ωB97M-V//ωB97X-D3(BJ) predicts that the gas-phase reaction HfCp2Cl2 + SiH3NHSiH3 → Hf(N(SiH3)2)CpCl2 + CpH (second reactant: a molecular model of an imide bridge; surface modeled: silicon nitride) (remark: not checked against measurements) has a molar reaction enthalpy ΔrH at T = 298 K of 53.8 kJ/mol, a Gibbs free energy of reaction at 100 °C and 1 bar of 54.1 kJ/mol, a Gibbs free energy of reaction at 200 °C and 1 bar of 54.2 kJ/mol, a Gibbs free energy of reaction at 300 °C and 1 bar of 54.3 kJ/mol and a Gibbs free energy of reaction at 400 °C and 1 bar of 54.5 kJ/mol.
HISS predicts that V_O with 2 added F near the a-Al2O3/a-InGaZnO4 interface (2.0 angstroms inside the Al2O3 (amorphous) from interface 1) (remark: one site in one model; a lower structure may be missing; not checked against measurements) has a passivation reaction energy referenced to F2 molecules, with the Fermi level at mid-gap of amorphous InGaZnO4 (negative = exothermic) of -5.82 eV and an energy change on passivating with 2 HF and liberating H2 (negative if exothermic), EF at mid-gap of amorphous InGaZnO4 of 0.26 eV.
DFT-HSE06 gives an interstitial C atom (C_{i}) in cubic TiSrO3 [Pm-3m, #221] (remark: the perfect host is probably unstable at 0 K; this charge state isn't settled) a nearest-neighbour distance dNN of C (neighbour: O), charge +4 of 1.27 Å, a nearest-neighbour distance dNN of C (neighbour: O), charge -1 of 1.33 Å and a nearest-neighbour distance dNN of C (neighbour: O), charge -2 of 1.40 Å.
ωB97M-V//ωB97X-D3(BJ) gives the gas-phase dissociation Rh(hfac)(C2H4)2⁻ → Rh(C2H4)2⁻ + hfac (hfac: hexafluoroacetylacetonato) (remark: not checked against measurements) a dissociation energy D_0 of 4.62 eV.
rev-vdW-DF2 gives a bilayer of α-In2Se3-type In2S3 (fourfold side up) on α-In2Se3-type In2S3 (fourfold side down) sliding from AbBcA BcAaB to AbBcA CaBbC stacking (stacking listed bottom to top, anions in uppercase) (remark: not checked against measurements; sensitive to the choice of valence shells) an interlayer binding energy (in AbBcA BcAaB stacking) of 17.00 meV/Å² and a peak interlayer shear stress (out of AbBcA BcAaB stacking) of 416 MPa.
DFT-r2SCAN predicts that a substitutional Ir atom (IrMo) in Mo [Im-3m, #229] (remark: the same calculation in PBEsol missed its lab check) has a triply degenerate eigenvalue of the elastic dipole tensor (> 0 for dilatation of the crystal) of -2.6 eV.
LAK on r²SCAN geometries predicts that an O atom (bonded to 3 In and 1 Ga; 2.51 Å from the defect) at interstitial H (charge -1; as H on metal; nearest metals Ga at 1.6 Å, Ga at 2.1 Å, Ga at 3.1 Å, In at 3.2 Å and In at 3.2 Å) in amorphous InGaZnO_x (In/Ga/Zn molar ratio 3/1/1) (remark: such values missed their lab check; a learned potential made the glass; usually not the lowest form at this charge; the sign means little, as η is near 1) has a ¹⁷O C_Q of -1.52 MHz.
DFT-r2SCAN gives a Zn atom (neighbours O at 1.95, 1.99, 2.06 and 2.12 Å; nearest metal Zn at 2.86 Å; 2.29 Å from the defect) at interstitial H (charge 0; as H on metal; nearest metals Zn at 1.7 Å, Zn at 2.3 Å, In at 2.7 Å, Ga at 2.7 Å and Zn at 3.0 Å) in amorphous InGaZnO_x (In/Ga/Zn molar ratio 1/1/2) (remark: a learned potential made the glass; this form is never the stable one in HSE06) a s contribution to the local spin moment in the PAW sphere of -0.004 electrons, a p component of the local spin magnetization in the PAW sphere of -0.004 electrons and a d-projected spin population within the atomic PAW sphere of 0.005 electrons.
harmonic transition-state theory on rev-vdW-DF2 predicts that the surface reaction SiH4_ads → SiH3_ads + H_ads on NiSi(010) terminated by both Ni and Si atoms (axis convention b < a < c) (remark: this method missed its lab check on barriers) has a log10 of the forward rate coefficient in s⁻¹ at 200 °C of 12.1, a log10 of the forward rate coefficient in s⁻¹ at 300 °C of 12.3, a log10 of the forward rate coefficient in s⁻¹ at 400 °C of 12.4 and a reactive sticking coefficient at 300 °C (log10) of 0.0.
r²SCAN+rVV10 gives the band of the Si-H stretch of SiH bonded to three Si (3 modes per cell) at the reacting site after the step SiH2Cl2(g) → SiHCl2* + H* (at two bonded surface atoms (bare Si and bare Si)) on otherwise H-covered Si(110) (1.3 nm² cell) (remark: the product may have lower forms) a lowest harmonic normal-mode frequency within the band of 2158 cm⁻¹ and a harmonic wavenumber of the highest mode in the band of 2169 cm⁻¹.
B2GP-PLYP-D3(BJ)//ωB97X-D3(BJ) gives the gas-phase DEA reaction SiH2FI + e⁻ → SiH2I + F⁻ (remark: not checked against measurements) a thermochemical reaction threshold ΔE(0 K) of 3.00 eV.
r²SCAN-D4//ωB97X-D3(BJ) gives gaseous MnCp2 (name: bis(cyclopentadienyl)manganese) (remark: not checked against measurements) a VDE of the anion of 0.78 eV.
B2GP-PLYP-D3(BJ)//ωB97X-D3(BJ) gives gaseous SiCl2 (name: silicon dichloride) (remark: not checked against measurements) an electron affinity at the fixed neutral geometry of 0.88 eV and a VDE of the anion of 1.39 eV.
DFT-r2SCAN gives Y substituting for Al paired with an Al vacancy (YAl–VAl) in wurtzite AlN [P6_3mc, #186] (M_tot = 2 μ_B at q = +1, M_tot = 3 μ_B at q = 0, metastable state at q = +1) (remark: the same atoms are lower as another defect; may be a broken-symmetry spin state; the spin is unsure; this method missed its lab check) a charge-state transition level (0/+) referenced to the VBM of 0.29 eV and a charge-state transition level (0/+) under the CBM of 4.62 eV.
PBEsol (partly with r²SCAN force constants) + T-matrix and Boltzmann transport predicts that Li substituting for Zn (LiZn) in zincite (ZnO) (BTE-RTA, T = 300 K, q = -1, n_def = 1e20 cm⁻³, carrier-phonon scattering not included) (remark: the same calculation in r2SCAN missed its lab check on dopants that give free carriers; the defect's scattering is probably a little low) has a phonon frequency at 50% thermal conductivity accumulation of 1.9 THz and a mean free path below which phonons carry 50% of the heat of 140 nm.
r²SCAN+rVV10 predicts that a shorted capacitor of wurtzite Al0.67Sc0.33N (0001) between Al(111) electrodes (8 cation planes thick, ordered alloy with zigzag chains of the rarer cation, fcc Al strained to fit the film, abrupt single-domain model, with 1/3 H added for each outermost cation at its top interface, polarized toward the top interface, at the interface that the polarization points toward) (remark: not checked against measurements; an electrode reconstructed) has an interface distance d from the film's terminal cations to the electrode's first atomic layer of 2.94 Å, a buckling of the interfacial electrode plane of 0.18 Å, a total Bader charge in the interface-side half of the electrode slab of -0.18 e/nm², a mean H Bader charge (outermost H sites of the film) of -0.86 e, a mean N Bader charge (outermost N sites of the film) of -2.23 e and a largest outward offset of the film's H from its terminal cation layer of 1.43 Å.
DFT-PBEsol predicts that Ge-doped t-ZrO2 (P42/nmc, 25% Ge on cation sites) (fully relaxed Zr24Ge8O64 supercell, one special quasi-random structure) (remark: the same calculation in r2SCAN+rVV10 missed its lab check; the monoclinic phase is strongly distorted; the tetragonal cell is distorted, and is tetragonal only on average) has an energy above the monoclinic phase of 5.5 meV per formula unit.
LAK + Boltzmann transport with a constant mean free path gives TlLu3C [Pm-3m, #221] (r2SCAN-relaxed structure) (remark: not checked against measurements; its Fermi surface is small, so slight doping could change this greatly) a transverse ordinary magnetoresistance Δρ/ρ0 (three-axis mean, B × mean free path = 100 T·nm) of 7.8 %, a transverse ordinary magnetoresistance Δρ/ρ0 (three-axis mean, B × mean free path = 1000 T·nm) of 210 %, a longitudinal orbital magnetoresistance Δρ/ρ at Bℓ = 100 T nm, averaged over three axes of 2.2 % and a longitudinal orbital magnetoresistance Δρ/ρ at Bℓ = 1000 T nm, averaged over three axes of 18 %.
DFT-r2SCAN predicts that a Ga atom (bonded to 4 O; 3.86 Å from the defect) at interstitial H (charge -1; as a hydroxyl; nearest metals Ga at 2.4 Å, Zn at 2.6 Å, Ga at 2.6 Å, Ga at 2.6 Å and In at 2.9 Å) in amorphous In-Ga-Zn oxide (In:Ga:Zn = 2:1:1) (remark: not checked against measurements; a learned potential made the glass; the structure isn't a minimum in HSE06; metals trap two of the electrons, and in HSE06 such forms are almost never as stable as charge +1; includes a lasting rearrangement of the glass; without the cell's charged background, about 0.2 eV higher per unit of positive charge; with the core hole its sign may differ) has a Ga 1s binding energy shift in the initial-state approximation, relative to the Ga mean in the pristine film of 0.34 eV and an initial-state Ga 1s core-level binding energy shift relative to the same atom in the defect-free structure of 0.24 eV.
PBE0-D3(BJ) gives the gas-phase reaction BiH2(hmds) → BiH2 + hmds (hmds: bis(trimethylsilyl)amido) a Bi-N bond length to the leaving ligand in the reactant of 2.150 Å, a sum of Wiberg-Mayer bond orders to the leaving ligand of 0.83, a k_rel (relaxed force constant) of the bond undergoing dissociation of 225 N/m, a sum of Bader atomic charges over the leaving ligand in the reactant of -0.51 e and an electronic bond dissociation energy without fragment relaxation of 262 kJ/mol.
r²SCAN ΔSCF on r²SCAN+rVV10 geometries predicts that a C atom (bonded to 2 H and 2 C) of intact adsorbed Si(nPr)Cl3 on hydroxylated monoclinic HfO2(-111) surface (2.3 terminal OH/nm², 2.3 bridging OH/nm²) (surface coverage 0.76 nm⁻²) (remark: its lab check passed, but had no case like this; at best metastable, as a reacted form is lower) has a C 1s core ionization energy (relative to the vacuum level of the surface with no adsorbate, calibrated using one experimental peak) of 290.02 eV.
ωB97X-D3(BJ) gives gaseous AsMe2(NCO)⁺ (doublet, cation of: (isocyanato)dimethylarsine) a ZPVE of 2.405 eV.
HISS predicts that low-density amorphous InGaZnO4 (5.53 g/cm³) with an O vacancy (averaged across sites) (remark: a learned potential made the glass; leaves out levels buried in the valence band, so may be too shallow; some of its traps are shallow in r2SCAN, and may ionise in a larger cell) has a filled Kohn-Sham defect level relative to the conduction band minimum, charge 0 of -1.88 eV.
B2GP-PLYP-D3(BJ)//ωB97X-D3(BJ) gives the gas-phase dissociative electron attachment e⁻ + MeCHO → CH3CO + H⁻ (parent molecule: acetaldehyde) (remark: not checked against measurements) a thermochemical reaction threshold ΔE(0 K) of 3.16 eV.
ωB97M-V/SMD//B3LYP-D4 predicts that the first intermediate in the aqueous cleavage of the Ge-Ge bond of Ge(OH)3-GeH3 (a cluster model of germanium) by water (3 further explicit waters, in pure water, associative path; at this point: adduct) has a Wiberg bond index of the Ge–Ge bond to the leaving group of 0.90, an IAO net charge q(Ge) of the central atom of 1.33 e and a leaving Ge atom charge (IAO) of 0.23 e.
binary-encounter-Bethe (BEB) theory on Hartree-Fock orbitals with an ωB97M-V threshold predicts that gaseous S(O)H (name: hydridooxosulfur) (remark: not checked against measurements) has a total electron ionization cross section at 12 eV of 0.123 Å², a total electron ionization cross section at 15 eV of 0.584 Å², a total electron ionization cross section at 20 eV of 1.50 Å², a total electron ionization cross section at 30 eV of 3.01 Å², a total electron ionization cross section at 50 eV of 4.37 Å² and a total electron ionization cross section at 70 eV of 4.74 Å².
optB88-vdW//r²SCAN+rVV10 predicts that the reaction [C4H10O3P]* + Ru(dmbd)(CO)3 → [C4H10O3P]Ru(dmbd)(CO)2* + CO (Ru(dmbd)(CO)3 = tricarbonyl(2,3-dimethylbutadiene)ruthenium) at a full inhibitor layer of butylphosphonic acid (bound by BuPO3H2 + OH* → PC4H10O3* + H2O; 3.4 per nm²), less one molecule per cell, on amorphous SiO2 with 4.1 OH/nm² (A = 1.45 nm² per cell) (remark: not checked against measurements; one patch of a glass that a learned potential made; the reference layer relaxed to a lower form; the slab has a lower form) has a reaction energy from the separated reactants to the adsorbed products of 0.43 eV and an E(separated products) − E(separated reactants) of 0.71 eV.
r²SCAN+rVV10 predicts that the ligand transfer F* + AlCl(CH3)2 → CH3* + AlFCl(CH3), which hands CH3 to a top Zn atom (originally bonded to 5 F) on ZnF2(110) facet (surface area of 1.65 nm² per cell) (remark: this method missed its lab check on barriers; a higher saddle may lie on the way) has an activation barrier relative to the adsorbed state of 0.04 eV, a TS energy relative to separated reactants of -2.20 eV, a reverse barrier from the adsorbed products of 0.00 eV and an overall energy barrier, desorption included (largest energy rise from any state to any later state) of 2.56 eV.
DD-PBE0 on HSE06 geometries gives an interstitial Fe atom (Fe_{i}) in beta-Si3N4 (charge -2, spin 1, about Cs symmetry, nucleus: Si with 4 N at 1.71 to 1.74 Å, 3.69 Å from the atom with the most spin, mean of 2 alike) (remark: the isotropic part lacks core polarization) a ²⁹Si Fermi contact term of 9.54 MHz and an anisotropic part b of the silicon-29 hyperfine interaction (where A∥ = a + 2b) of -0.39 MHz.
r²SCAN+rVV10 predicts that gallium-doped Hf0.5Zr0.5O2 in the polar Pca2_1 phase, Ga on 6.25% of cation sites with compensating V_O on 1.56% of O sites ((001) film, +2% biaxial strain, Hf15Zr15Ga2O63 SQS cell, homogeneous polarization switching via the tetragonal phase) (remark: the tetragonal structure is distorted) has an anion switching displacement relative to the cations (mean) of 0.425 Å and an anion effective charge Z_eff averaged over its displacement of -1.87 e.
DFT-r2SCAN gives an In atom (bonded to 6 O; 3.74 Å from the defect) at interstitial H (charge -1; as H on metal; nearest metals In at 1.9 Å, In at 2.1 Å, In at 3.6 Å, In at 3.7 Å and In at 3.8 Å) in amorphous InZnO_x (In/Zn = 2/1) (remark: not checked against measurements; a learned potential made the glass; usually not the lowest form at this charge; without the cell's charged background, about 0.2 eV higher per unit of positive charge; with the core hole its sign may differ) an In 1s binding energy shift in the initial-state approximation, relative to the In mean in the pristine film of -0.08 eV and an initial-state In 1s core-level binding energy shift relative to the same atom in the defect-free structure of -0.12 eV.
r²SCAN+rVV10 predicts that a surface O atom (bonded to H and 2 Al; donating an H bond to O; 2.5 Å below the adsorbate-free surface's top heavy atom) beside intact adsorbed BCl3 on amorphous Al2O3 with 7.2 OH groups/nm² (surface coverage 0.90 nm⁻²) (remark: one small patch, and a learned potential made the glass; the surface is metastable, as it has a lower form; a bond of the surface opens) has a d_O-H of 1.00 Å, a shortest O–Al bond of 1.79 Å, a longest O-Al bond distance of 1.80 Å and a H-to-acceptor separation in the H bond donated to oxygen of 1.74 Å.